First-principles data

Crystal; Space group; Case; Functional; Result
Ag₅PtLa₆; Cmmm; (010) surface plane; r2SCAN; E_surf 0.77 J/m^2
Ni₅La₉O₁₉; Imma; -; r²SCAN, with faces that a learned potential relaxed and DFT didn't; E_form of a 5 nm particle from MLFF-relaxed slabs not re-relaxed in DFT -2.752 eV per atom
Sn₂Ga₂O₇; C2/c; -; derived from HSE06, and from the study of self-trapping (r²SCAN, with the carrier's self-interaction removed), with any spin-orbit correction; calculated band gap (including any spin-orbit correction) minus the self-trapped hole level depth 1.40 eV
Zn₅Fe₂; P4/mbm; -; r2SCAN; volume 13.9 Å³ per atom